Crystal, Space group, System, Functional, Average DOS within approximately ±0.2 eV of the Fermi level [states/eV per atom]
Cu2Ni3Sn2, C2/m, "(001) surface, 4.8 Å film", PBE, 0.792